Relaxed structures from a DFT study of interstitial O near the interface of amorphous HfO2 on amorphous InGa3Zn2O8

They can include metastable forms and reference structures, such as a clean host or a free molecule. Learned potentials proposed many of the starting structures, and made any amorphous part.

A periodic cell (Ga30Hf40In10O161Zn20, charge +2), relaxed in r2SCAN:
261
Lattice="11 0 0 0 11 0 0 0 25.96" pbc="T T T"
O 6.324 8.364 0.017
Ga 0.88 4.831 0.204
O 0.622 1.314 0.367
Ga 1.822 9.337 0.55
O 4.529 5.727 0.735
O 4.295 10.979 0.657
O 0.532 8.044 0.838
O 3.464 8.445 0.904
Zn 4.758 1.885 0.981
O 10.281 5.825 0.963
In 9.726 2.428 1.089
O 7.676 9.944 1.342
Zn 7.263 0.837 1.728
O 1.848 5.494 1.689
O 7.19 5.858 1.709
Zn 7.09 7.949 1.785
In 9.804 9.796 1.825
O 1.056 10.357 1.933
Ga 1.403 1.29 2.115
O 6.221 2.607 2.148
Zn 5.714 4.566 2.08
Ga 4.508 9.766 2.09
O 3.159 2.022 2.178
Ga 0.531 6.758 2.281
O 9.005 7.778 2.337
O 0.584 3.027 2.382
O 9.324 0.837 2.46
Ga 8.905 5.593 2.537
In 3.485 6.758 2.462
O 8.879 3.707 2.553
Zn 2.643 3.834 2.708
O 5.245 8.074 2.856
O 5.786 0.06 2.987
O 1.729 7.851 3.161
O 4.255 4.892 3.385
O 3.364 10.163 3.483
Zn 7.551 2.853 3.648
O 10.596 5.792 3.567
Zn 4.06 1.013 3.703
Ga 1.519 9.663 3.721
Ga 0.176 4.061 3.895
O 10.302 9.626 3.977
O 1.171 0.753 4.05
O 8.177 6.032 4.297
In 10.083 0.788 4.492
In 9.049 7.942 4.498
Ga 6.748 10.649 4.486
O 1.911 4.259 4.571
Ga 5.45 7.878 4.714
O 7.099 8.884 4.703
O 8.02 0.984 4.933
O 3.478 6.898 4.875
O 10.229 2.959 5.026
O 6.613 3.534 5.138
Ga 3.477 5.05 5.175
O 3.69 1.957 5.278
Ga 7.211 5.18 5.565
O 1.622 9.346 5.585
O 5.891 6.429 5.72
O 5.879 0.25 5.993
In 1.893 1.233 6.002
Ga 2.751 8.038 6.103
Zn 5.049 2.901 6.196
O 4.568 8.696 6.342
O 10.796 0.332 6.542
O 9.719 7.908 6.466
Zn 0.004 9.325 6.657
Ga 7.472 1.137 6.766
Ga 10.424 3.389 6.797
O 4.077 4.534 6.859
Ga 4.724 10.389 7.101
O 1.046 2.65 7.295
O 10.504 5.145 7.268
O 7.909 5.19 7.301
O 3.018 0.026 7.4
Zn 5.615 7.212 7.414
O 6.303 2.322 7.602
O 9.076 2.316 7.592
Ga 9.101 6.61 7.616
O 2.003 7.464 7.684
O 8.301 10.775 7.799
Ga 9.941 0.612 8.223
Zn 0.914 5.884 8.209
O 7.37 7.649 8.238
O 5.745 10.418 8.628
In 7.681 3.613 8.716
O 0.351 9.869 8.652
Ga 4.192 4.666 8.811
Ga 7.426 9.429 8.838
O 4.528 6.66 8.911
Ga 2.177 10.344 8.899
Zn 1.773 2.617 8.988
O 3.788 2.826 9.104
Zn 5.479 1.509 9.171
O 10.159 6.9 9.211
Ga 2.813 7.398 9.416
O 2.326 5.479 9.528
O 6.002 4.625 9.607
O 3.44 9.178 9.572
O 1.964 0.767 10
Ga 10.681 8.697 9.979
O 9.93 1.046 10.07
O 7.154 2.032 10.112
O 8.92 9.369 10.108
In 6.354 6.651 10.157
O 8.791 4.172 10.522
O 6.415 8.837 10.486
O 1.299 7.875 10.567
Ga 4.857 9.885 10.637
O 1.181 3.146 10.725
Ga 9.545 5.879 10.7
O 4.839 0.712 10.775
Ga 8.307 0.904 10.999
Zn 0.516 0.429 11.18
In 3.345 2.086 11.171
O 8.161 6.899 11.229
Ga 1.862 4.848 11.361
O 3.606 4.163 11.472
O 10.979 5.276 11.648
Zn 7.167 3.424 11.658
Ga 7.956 8.825 11.674
In 10.316 3.085 11.927
O 5.233 6.661 11.915
O 0.014 9.617 11.852
O 7.664 10.68 12.206
O 4.515 9.405 12.392
O 8.39 2.075 12.499
Ga 4.793 5.037 12.516
Ga 1.074 8.068 12.47
O 2.086 6.394 12.755
O 2.963 1.081 12.937
O 0.112 1.313 12.878
O 5.921 3.701 13.048
O 1.491 3.802 13.244
Zn 5.701 8.083 13.173
O 10.525 7.35 13.332
O 7.596 8.332 13.413
Zn 10.297 10.407 13.466
Zn 3.403 10.284 13.59
O 9.961 3.998 13.817
Hf 0.303 5.499 13.822
O 2.082 8.675 14.009
Hf 7.386 0.849 14.079
Hf 1.7 2.069 14.086
O 4.21 5.299 14.269
O 7.726 5.415 14.373
Zn 8.836 7.286 14.487
Hf 3.145 6.972 14.645
O 8.836 10.716 14.734
O 5.663 1.794 14.893
O 4.923 7.916 14.935
Hf 5.068 3.689 15.139
O 0.297 10.569 15.106
O 6.167 10.437 15.246
O 8.48 2.161 15.306
O 1.67 5.709 15.316
O 3.056 10.8 15.42
O 3.147 2.892 15.463
O 6.904 4.964 15.492
O 10.088 5.934 15.544
Hf 8.93 4.17 15.601
O 0.655 1.955 15.818
Hf 9.938 0.853 16.087
O 7.989 7.758 16.209
Hf 1.514 9.446 16.156
Hf 4.74 0.522 16.302
Hf 6.208 8.716 16.387
O 2.675 7.691 16.563
O 10.957 8.086 16.77
O 10.95 4.056 16.938
Hf 0.639 6.168 17.02
O 5.404 3.962 17.088
Hf 1.853 2.98 17.185
O 4.77 9.767 17.518
O 9.981 10.407 17.537
O 8.406 4.375 17.562
O 5.435 7.194 17.6
O 6.054 1.17 17.707
O 3.515 1.794 17.846
Hf 9.111 8.489 17.8
O 9.535 1.867 17.864
Hf 6.795 5.643 17.903
O 2.115 10.097 17.899
O 2.146 4.841 17.99
O 7.376 9.605 17.988
Hf 3.627 8.105 18.404
O 1.049 1.779 18.631
Hf 5.284 2.796 18.823
Hf 10.018 3.682 18.799
O 10.72 5.776 18.843
O 8.173 6.859 18.76
O 1.658 7.547 19.018
Hf 10.149 0.489 19.247
Hf 6.553 0.004 19.34
Hf 2.688 0.487 19.337
O 6.047 4.76 19.468
O 10.111 8.407 19.586
O 3.819 6.442 19.657
O 6.959 2.109 19.849
Hf 1.773 5.642 19.902
O 4.671 0.928 19.997
O 3.409 9.436 20.033
O 8.784 4.525 20.147
O 0.804 10.758 20.189
O 8.456 10.822 20.164
O 0.692 3.94 20.28
O 4.176 3.42 20.426
Hf 9.453 6.459 20.441
O 9.843 2.132 20.47
Hf 0.912 8.758 20.546
O 6.213 9.767 20.986
O 2.365 1.614 21.135
Hf 4.732 5.306 21.182
Hf 7.68 3.263 21.328
O 0.399 6.761 21.279
O 8.105 7.669 21.366
Hf 0.564 2.352 21.514
O 2.66 5.573 21.732
Hf 4.407 9.036 21.851
Hf 8.17 9.611 21.85
Hf 4.213 2.001 22.008
O 6.631 4.877 21.996
O 5.321 7.168 22.003
O 10.318 9.455 21.975
O 2.314 8.416 22.104
O 9.119 5.598 22.411
O 6.233 2.142 22.515
O 4.221 10.949 22.512
O 4.236 3.967 22.901
Hf 7.249 6.639 22.937
O 8.706 2.788 23.003
O 0.477 3.495 23.132
Hf 1.646 6.751 23.074
O 0.439 0.942 23.219
O 7.251 8.678 23.525
O 8.709 10.751 23.522
Hf 10.716 10.157 23.781
Hf 9.644 4.387 23.921
O 3.176 1.704 24.023
O 0.361 8.191 23.986
O 4.302 8.908 24.011
Hf 7.096 2.176 24.412
O 3.126 6.351 24.398
O 0.334 5.78 24.525
O 5.816 5.95 24.473
Hf 3.927 10.848 24.548
O 6.071 0.285 24.668
Hf 1.27 2.177 24.655
O 8.538 6.463 24.692
Hf 4.144 4.468 24.794
O 1.915 10.273 24.944
O 8.042 3.871 25.138
Hf 7.513 9.954 25.148
O 5.421 2.986 25.405
Hf 10.209 7.339 25.402
Hf 4.65 7.443 25.352
O 10.687 3.484 25.54
O 2.341 3.812 25.482
O 9.613 9.393 25.537
Zn 7.21 5.455 25.813
O 8.18 1.216 25.914

A periodic cell (Ga30Hf40In10O161Zn20, charge +1, net moment 1 μB), relaxed in r2SCAN:
261
Lattice="11 0 0 0 11 0 0 0 25.96" pbc="T T T"
O 6.352 8.379 0
Ga 0.923 4.834 0.205
O 0.673 1.314 0.356
Ga 1.855 9.346 0.553
O 4.564 5.734 0.74
O 4.317 10.983 0.653
O 0.588 8.035 0.824
O 3.496 8.454 0.906
Zn 4.805 1.882 0.988
O 10.322 5.822 0.951
In 9.765 2.442 1.081
O 7.737 9.953 1.33
Zn 7.321 0.847 1.724
O 1.876 5.499 1.693
O 7.215 5.861 1.718
Zn 7.116 7.965 1.789
In 9.824 9.808 1.833
O 1.072 10.357 1.937
Ga 1.431 1.289 2.114
O 6.255 2.619 2.141
Zn 5.742 4.571 2.087
Ga 4.531 9.773 2.091
O 3.186 2.019 2.167
Ga 0.548 6.768 2.28
O 9.07 7.773 2.34
O 0.619 3.03 2.36
O 9.375 0.863 2.461
Ga 8.929 5.613 2.537
In 3.504 6.762 2.459
O 8.934 3.724 2.555
Zn 2.669 3.827 2.707
O 5.259 8.079 2.859
O 5.797 0.056 2.971
O 1.746 7.861 3.16
O 4.267 4.897 3.385
O 3.378 10.168 3.484
Zn 7.586 2.865 3.627
O 10.621 5.796 3.565
Zn 4.087 1.014 3.699
Ga 1.541 9.67 3.733
Ga 0.178 4.059 3.863
O 10.312 9.647 3.994
O 1.189 0.763 4.055
O 8.204 6.048 4.301
In 10.091 0.798 4.497
In 9.064 7.957 4.494
Ga 6.754 10.655 4.47
O 1.908 4.247 4.566
Ga 5.454 7.894 4.715
O 7.108 8.893 4.706
O 8.012 1.002 4.907
O 3.481 6.897 4.875
O 10.247 2.965 5.014
O 6.644 3.552 5.116
O 3.706 2.027 5.226
Ga 3.468 5.049 5.159
Ga 7.224 5.199 5.553
O 1.62 9.325 5.591
O 5.898 6.439 5.709
O 5.853 0.259 5.962
In 1.911 1.343 5.975
Ga 2.749 8.022 6.11
Zn 5.069 2.939 6.16
O 4.563 8.707 6.342
O 10.804 0.359 6.548
O 9.706 7.929 6.473
Zn 10.998 9.345 6.646
Ga 7.421 1.173 6.728
Ga 10.418 3.418 6.781
O 4.072 4.551 6.848
Ga 4.71 10.409 7.095
O 1.05 2.715 7.288
O 7.903 5.213 7.298
O 10.492 5.167 7.276
O 3.015 0.094 7.354
Zn 5.609 7.214 7.404
O 9.055 2.345 7.548
O 6.276 2.35 7.584
Ga 9.095 6.632 7.624
O 2.007 7.417 7.68
O 8.26 10.783 7.706
Ga 9.873 0.639 8.171
Zn 0.917 5.865 8.225
O 7.347 7.654 8.236
O 0.366 9.824 8.628
O 5.728 10.437 8.629
In 7.672 3.622 8.684
Ga 4.174 4.684 8.778
Ga 7.394 9.45 8.764
Ga 2.151 10.381 8.825
O 4.511 6.666 8.892
Zn 1.735 2.664 9.007
Zn 5.4 1.624 9.205
O 3.729 2.901 9.173
O 10.159 6.91 9.226
Ga 2.809 7.421 9.417
O 3.426 9.209 9.451
O 5.987 4.634 9.609
O 2.335 5.485 9.567
O 1.911 0.787 9.945
O 9.862 1.007 9.998
Ga 10.701 8.695 9.976
O 8.906 9.358 9.993
O 7.159 2.054 10.077
In 6.282 6.653 10.185
O 8.796 4.211 10.498
O 6.335 8.834 10.483
O 1.334 7.873 10.6
Ga 4.795 9.96 10.561
O 1.068 3.179 10.725
Ga 9.524 5.91 10.711
O 4.788 0.776 10.814
Ga 8.282 0.927 11.001
Zn 0.45 0.428 11.097
O 8.13 6.952 11.227
In 3.207 2.027 11.257
Ga 1.797 4.844 11.339
Ga 7.934 8.847 11.526
Zn 7.15 3.469 11.552
O 3.453 4.052 11.726
O 10.973 5.39 11.673
O 10.971 9.571 11.838
O 5.048 6.623 11.875
In 10.211 3.165 12.029
O 4.239 9.452 12.249
O 7.709 10.6 12.166
O 8.212 2.051 12.528
Ga 1.094 8.053 12.499
Ga 4.678 5.024 12.603
O 10.822 1.252 12.708
O 2.087 6.334 12.833
O 2.574 1.016 12.939
O 6.113 3.964 13.009
Zn 5.302 8.139 13.061
O 1.101 3.656 13.321
O 7.296 8.267 13.325
O 10.58 7.396 13.449
Zn 10.208 10.482 13.399
Zn 3.243 10.31 13.571
O 9.515 4.337 13.71
O 7.577 7.009 13.731
Hf 0.235 5.461 13.855
Hf 7.227 0.846 14.055
O 2.021 8.647 14.075
Hf 1.292 1.888 14.224
O 4.29 5.219 14.452
Hf 3.111 6.906 14.711
O 8.753 10.668 14.662
O 5.454 1.889 14.803
Zn 9.312 7.411 14.882
O 4.867 7.932 14.925
Hf 5.7 3.911 15.099
O 0.405 10.944 15.113
O 6.084 10.492 15.221
O 10.603 2.38 15.329
O 1.652 5.646 15.348
O 8.062 2.082 15.406
O 3.114 10.638 15.479
O 2.539 2.531 15.639
O 7.289 4.949 15.631
Hf 9.173 3.925 15.739
O 10.152 5.774 15.692
Hf 9.672 0.816 16.084
O 8.024 7.918 16.155
Hf 1.468 9.511 16.171
Hf 4.672 0.645 16.276
Hf 6.158 8.748 16.379
O 2.608 7.681 16.589
O 10.909 8.057 16.654
O 5.359 3.91 17.084
O 0.155 3.978 17.124
Hf 0.746 6.188 17.095
Hf 1.992 3.079 17.424
O 5.494 7.165 17.544
O 10.116 10.351 17.493
O 4.787 9.761 17.556
O 6.079 1.141 17.677
O 8.541 4.275 17.67
Hf 6.897 5.558 17.769
Hf 9.104 8.499 17.837
O 3.597 1.782 17.933
O 9.501 1.818 17.884
O 2.138 10.036 17.918
O 2.336 4.984 18.034
O 7.409 9.629 17.969
Hf 3.663 8.096 18.396
O 1.072 1.64 18.546
O 8.249 6.81 18.687
Hf 5.371 2.793 18.828
Hf 10.095 3.618 18.88
O 10.798 5.745 18.897
O 1.683 7.542 19.02
Hf 10.252 0.439 19.21
Hf 6.607 0.012 19.338
Hf 2.777 0.417 19.363
O 6.16 4.724 19.418
O 10.163 8.401 19.581
O 3.891 6.5 19.704
O 7.048 2.085 19.832
O 4.756 0.915 20.026
Hf 1.841 5.657 19.956
O 3.454 9.43 20.039
O 8.534 10.792 20.132
O 0.884 3.847 20.203
O 0.881 10.738 20.227
O 8.914 4.497 20.252
O 4.251 3.427 20.423
Hf 9.499 6.459 20.447
O 9.969 2.076 20.457
Hf 0.96 8.745 20.574
O 6.27 9.768 20.982
O 2.447 1.585 21.105
Hf 4.802 5.32 21.164
Hf 7.688 3.269 21.329
O 0.447 6.743 21.298
O 8.13 7.673 21.332
Hf 0.651 2.307 21.525
O 2.724 5.57 21.764
Hf 8.225 9.613 21.842
Hf 4.467 9.027 21.86
Hf 4.28 1.999 22.012
O 6.687 4.897 21.987
O 5.377 7.171 22.024
O 10.371 9.433 21.977
O 2.368 8.408 22.105
O 6.29 2.128 22.509
O 9.177 5.671 22.454
O 4.279 10.944 22.515
O 4.306 3.962 22.899
O 8.757 2.808 22.972
Hf 7.301 6.665 22.956
O 0.529 3.493 23.107
Hf 1.704 6.747 23.098
O 0.508 0.935 23.212
O 7.306 8.691 23.511
O 8.769 10.753 23.511
Hf 10.768 10.152 23.786
Hf 9.699 4.389 23.904
O 3.223 1.703 24.011
O 0.416 8.192 23.987
O 4.338 8.905 24.01
Hf 7.152 2.184 24.421
O 3.171 6.349 24.411
O 0.377 5.778 24.518
O 5.859 5.948 24.476
Hf 3.974 10.843 24.55
O 6.12 0.29 24.678
Hf 1.323 2.183 24.659
O 8.56 6.508 24.724
Hf 4.202 4.471 24.785
O 1.955 10.274 24.941
O 8.09 3.896 25.108
Hf 7.564 9.96 25.162
O 5.472 2.986 25.402
Hf 10.254 7.343 25.403
Hf 4.698 7.446 25.369
O 10.735 3.485 25.524
O 2.388 3.817 25.474
O 9.672 9.4 25.527
Zn 7.258 5.465 25.825
O 8.25 1.245 25.887

A periodic cell (Ga30Hf40In10O161Zn20, charge +1, net moment 1 μB), relaxed in r2SCAN:
261
Lattice="11 0 0 0 11 0 0 0 25.96" pbc="T T T"
O 6.326 8.401 -0.001
Ga 0.893 4.841 0.217
O 0.663 1.341 0.363
Ga 1.848 9.353 0.544
O 4.546 5.746 0.732
O 4.312 10.997 0.655
O 0.603 8.023 0.802
O 3.489 8.467 0.913
Zn 4.795 1.897 0.983
O 10.303 5.821 0.954
In 9.755 2.454 1.085
O 7.718 9.975 1.323
Zn 7.305 0.863 1.724
O 1.872 5.519 1.69
O 7.213 5.882 1.703
Zn 7.119 7.98 1.78
In 9.818 9.842 1.817
O 1.064 10.372 1.909
Ga 1.432 1.316 2.113
O 6.239 2.624 2.138
Zn 5.756 4.585 2.088
Ga 4.539 9.785 2.093
O 3.189 2.046 2.171
Ga 0.54 6.782 2.276
O 9.091 7.804 2.296
O 0.622 3.064 2.361
O 9.366 0.877 2.455
O 8.891 3.719 2.534
Ga 8.926 5.596 2.519
In 3.498 6.788 2.467
Zn 2.691 3.861 2.706
O 5.27 8.092 2.853
O 5.8 0.065 2.999
O 1.728 7.868 3.175
O 4.296 4.934 3.382
O 3.365 10.18 3.459
Zn 7.578 2.846 3.631
O 10.612 5.802 3.557
Zn 4.086 1.023 3.69
Ga 1.522 9.683 3.708
Ga 0.234 4.09 3.891
O 1.197 0.774 4.024
O 10.356 9.664 3.968
O 8.182 6.077 4.254
In 9.108 7.962 4.448
In 10.114 0.825 4.487
Ga 6.776 10.658 4.486
O 1.965 4.311 4.557
Ga 5.502 7.885 4.706
O 7.147 8.892 4.681
O 8.046 0.999 4.909
O 3.516 6.949 4.87
O 10.285 2.976 5.001
O 6.628 3.555 5.099
Ga 3.534 5.095 5.168
O 3.719 1.942 5.277
Ga 7.244 5.195 5.517
O 1.698 9.423 5.594
O 5.896 6.414 5.701
O 5.944 0.244 6.022
In 1.941 1.155 5.986
Ga 2.833 8.109 6.103
Zn 5.095 2.88 6.172
O 9.811 7.921 6.391
O 4.653 8.721 6.363
O 10.838 0.328 6.531
Zn 0.054 9.344 6.652
Ga 7.527 1.155 6.76
Ga 10.498 3.412 6.775
O 4.112 4.522 6.848
O 10.63 5.189 7.126
O 7.985 5.214 7.227
Ga 4.824 10.397 7.17
O 1.097 2.609 7.258
O 3.118 0.05 7.436
Zn 5.747 7.234 7.404
O 9.121 2.309 7.49
Ga 9.178 6.635 7.539
O 6.354 2.34 7.592
O 2.13 7.5 7.691
O 8.352 10.787 7.794
Zn 1.009 5.935 8.126
Ga 9.973 0.665 8.199
O 7.475 7.676 8.154
In 7.749 3.63 8.636
O 0.465 9.845 8.63
O 5.827 10.445 8.713
Ga 4.284 4.683 8.76
Ga 7.513 9.411 8.834
Zn 2.002 2.579 8.855
O 4.641 6.653 8.887
Ga 2.257 10.34 8.906
O 10.335 6.935 9.074
Zn 5.524 1.566 9.227
O 3.901 2.892 9.192
Ga 2.924 7.432 9.43
O 2.455 5.527 9.516
O 3.536 9.203 9.612
O 6.078 4.575 9.686
O 9.35 4.141 9.876
Ga 10.795 8.679 9.939
O 1.994 0.773 9.98
O 9.979 1.081 10.039
O 9.015 9.211 10.016
O 7.303 2.072 10.091
In 6.305 6.601 10.274
Ga 9.683 5.84 10.466
O 6.456 8.779 10.504
O 1.393 3.215 10.568
O 1.401 7.868 10.611
Ga 4.945 9.95 10.697
O 4.882 0.805 10.89
Ga 8.37 0.9 11.077
O 8.23 6.718 11.065
Zn 0.683 0.302 11.289
In 3.265 2.042 11.289
Ga 1.913 4.939 11.264
In 10.503 3.038 11.361
Zn 6.793 3.237 11.58
O 0.063 5.354 11.566
Ga 8.06 8.616 11.603
O 3.481 4.069 11.818
O 0.016 9.56 11.879
O 5.048 6.674 11.954
O 8.068 10.439 12.127
O 8.811 3.994 12.472
Ga 1.044 8.05 12.511
O 4.568 9.548 12.46
O 10.584 1.268 12.598
O 7.729 1.823 12.621
Ga 4.65 5.099 12.714
O 2.351 0.915 12.832
O 2.086 6.313 12.84
O 6.039 3.977 13.106
O 0.836 3.589 13.204
Zn 5.668 8.142 13.2
Zn 9.797 10.484 13.198
O 7.58 8.078 13.299
O 10.518 7.314 13.369
O 9.148 4.617 13.595
Zn 3.248 10.288 13.566
Hf 0.264 5.448 13.776
O 1.991 8.646 14.059
Hf 7.032 0.887 14.228
Hf 1.063 1.836 14.163
Zn 8.861 7.304 14.505
O 4.246 5.226 14.559
Hf 3.106 6.964 14.741
O 8.608 10.731 14.763
O 5.255 1.883 14.918
O 4.884 7.895 14.972
O 0.317 0.03 15.136
O 10.378 2.454 15.221
Hf 5.652 3.895 15.179
O 1.599 5.662 15.304
O 5.939 10.449 15.296
O 7.861 2.209 15.479
O 10.052 5.714 15.528
O 3.006 10.623 15.468
O 2.276 2.54 15.567
O 7.213 5.018 15.716
Hf 9.047 3.956 15.91
Hf 9.604 0.836 16.086
O 7.965 7.816 16.156
Hf 1.346 9.544 16.185
Hf 4.547 0.559 16.363
Hf 6.153 8.726 16.413
O 2.563 7.709 16.59
O 10.879 8.015 16.67
Hf 0.645 6.147 17.034
O 0.033 3.97 17.11
O 5.287 3.967 17.152
Hf 1.904 3.071 17.386
O 10.14 10.345 17.453
O 5.437 7.186 17.612
O 4.758 9.764 17.636
O 6.012 1.16 17.688
O 8.459 4.265 17.761
Hf 6.804 5.602 17.824
Hf 9.094 8.466 17.774
O 3.512 1.801 17.904
O 9.428 1.818 17.887
O 7.42 9.654 17.927
O 2.089 10.071 17.905
O 2.231 4.987 17.99
Hf 3.594 8.106 18.41
O 0.99 1.666 18.539
O 8.209 6.82 18.697
Hf 5.309 2.796 18.849
Hf 10.073 3.604 18.941
O 10.742 5.746 18.885
O 1.634 7.564 19.036
Hf 10.187 0.415 19.199
Hf 6.548 0.006 19.315
Hf 2.707 0.434 19.376
O 6.128 4.72 19.481
O 10.116 8.425 19.559
O 3.821 6.479 19.691
O 6.982 2.084 19.844
Hf 1.784 5.672 19.936
O 4.682 0.925 20.011
O 3.362 9.446 20.054
O 8.471 10.802 20.122
O 0.828 3.852 20.215
O 0.822 10.756 20.227
O 8.895 4.5 20.293
O 4.186 3.436 20.436
Hf 9.455 6.483 20.449
O 9.93 2.055 20.454
Hf 0.915 8.756 20.579
O 6.207 9.777 20.964
O 2.392 1.594 21.113
Hf 4.739 5.332 21.189
Hf 7.604 3.299 21.327
O 0.399 6.758 21.288
O 8.076 7.691 21.323
Hf 0.594 2.296 21.539
O 2.659 5.576 21.756
Hf 8.17 9.63 21.834
Hf 4.411 9.045 21.866
Hf 4.226 2.017 22.026
O 6.632 4.921 22.017
O 5.318 7.19 22.014
O 10.316 9.445 21.966
O 2.318 8.419 22.119
O 6.233 2.149 22.515
O 9.136 5.712 22.466
O 4.238 10.964 22.517
O 8.709 2.832 22.949
O 4.254 3.986 22.908
Hf 7.263 6.69 22.962
O 0.489 3.502 23.104
Hf 1.661 6.752 23.102
O 0.469 0.943 23.221
O 7.253 8.717 23.502
O 8.732 10.765 23.505
Hf 10.724 10.156 23.778
Hf 9.667 4.403 23.892
O 3.191 1.72 24.011
O 0.363 8.198 23.976
O 4.309 8.925 24.01
Hf 7.125 2.204 24.417
O 3.137 6.371 24.409
O 0.339 5.787 24.522
O 5.826 5.972 24.471
Hf 3.949 10.861 24.555
O 6.094 0.31 24.673
Hf 1.292 2.201 24.66
O 8.519 6.553 24.733
Hf 4.17 4.494 24.8
O 1.937 10.285 24.935
O 8.059 3.921 25.091
Hf 7.535 9.981 25.161
O 5.446 3.006 25.398
Hf 10.224 7.356 25.415
Hf 4.673 7.466 25.369
O 10.701 3.496 25.516
O 2.356 3.832 25.475
O 9.653 9.421 25.527
Zn 7.227 5.485 25.814
O 8.228 1.265 25.878
